Simulation summary

According to mTASK, Ag3P11 in Cm ((001)-plane biaxial strain: -3%) has an electron effective mass of 0.48 m0. At the DFT (r2SCAN) level, Ca3AlN3 in Cmcm shows an electron effective mass of 0.24 m0. According to hybrid DFT (HSE06), CaTaNO2 in Imma has an electron effective mass of 0.30 m0. According to WC, LaSH in P-6m2 (under 3 GPa pressure) has an electron effective mass of 0.37 m0. According to DFT-PBEsol, Cd2Be3O5 in I-4m2 has an electron effective mass of 0.28 m0. According to rVV10, C9H10P2 in P21 (remark: doubtful) has an electron effective mass of 2.99 m0. At the DFT (r2SCAN) level, KLi2AcBi2 in P-3m1 shows an electron effective mass of 0.61 m0. At the GLLB-SC level, NaLi2Rh3S6 in R-3 (uniaxial [0001] strain of +1.6%) shows an electron effective mass of 0.61 m0. At the TASK level, Sr2ZrTiO6 in P4/mmm (remark: doubtful) shows an electron effective mass of 0.77 m0. According to DFT (r2SCAN), LaInS2 in R-3m has an electron effective mass of 1.72 m0. According to DFT-PBEsol, HfZrSn2S8 in C2/m ((001)-plane biaxial strain: -1.2%) (remark: doubtful: the gap is so narrow that the bands may be inverted) has an electron effective mass of 0.48 m0. At the LAK level, BaAl2HfO6 in P4/mmm shows an electron effective mass of 0.62 m0. At the DFT (r2SCAN) level, MgZnZr2P4O16 in C2/m shows an electron effective mass of 1.79 m0. At the rev-vdW-DF2 level, Al2SeS in Cm (remark: doubtful) shows an electron effective mass of 0.72 m0. According to r2SCAN+rVV10, PbSrPBr in R3m (+1.5% uniaxial strain along [1-100]) has an electron effective mass of 0.28 m0. According to r2SCAN+D3(BJ), C11H13ClN2O in P-1 (+0.5% uniaxial strain along [100]) (remark: doubtful) has an electron effective mass of 5.19 m0. According to r2SCAN+rVV10, C4H15B11Br6Si in P-1 has an electron effective mass of 0.99 m0. According to SOGGA11, NS3F in Pc (remark: doubtful) has an electron effective mass of 1.85 m0. At the r2SCAN+D3(BJ) level, C6H9N3Te2 in P21 shows an electron effective mass of 0.86 m0. According to EV93, BaSiS3 in C2/m (in the BaSiSe3 lattice) has an electron effective mass of 0.82 m0. At the BEEF-vdW level, C8H8OSe2 in P-1 (under 1 GPa pressure) (remark: doubtful) shows an electron effective mass of 4.95 m0. According to DFT-PBEsol, TlNiAlF6 in P312 (+3.6% biaxial strain in the (0001) plane, other dimensions held) (remark: doubtful) has an electron effective mass of 5.35 m0. According to DFT (LDA), RbMgCuTe2 in I-4m2 (uniaxial [110] strain of +3%) has an electron effective mass of 0.15 m0. According to DFT (LDA), CsK2TlCl4 in P2/m ((010)-plane biaxial strain: +1.5%) has an electron effective mass of 0.63 m0. According to optPBE-vdW, KRuO3 in P21/c (remark: doubtful: the gap is so narrow that the bands may be inverted) has an electron effective mass of 4.63 m0. At the HSE06+D3 level, germanium disulphide (GeS2) in P42/nmc (under 4 GPa pressure) shows an electron effective mass of 0.25 m0. According to r2SCAN+D3(BJ), AgAu3Bi4O8 in R-3m has an electron effective mass of 0.44 m0. At the hybrid DFT (HSE06) level, Si2H7NS in Cc ((001)-plane biaxial strain: +1.5%) shows an electron effective mass of 0.61 m0. At the r2SCAN+D3(BJ)-ATM level, C6H4Br2O2S in Pc (-1% biaxial strain in the (001) plane) shows an electron effective mass of 1.01 m0. At the DFT (LDA) level, RbTe in Pbam (uniaxial [100] strain of +0.8%) shows an electron effective mass of 0.71 m0. At the DFT-PBEsol level, GdAgOS in P4/nmm shows an electron effective mass of 0.25 m0. At the DFT (r2SCAN) level, Cd4HgSTe4 in Cm shows an electron effective mass of 0.07 m0.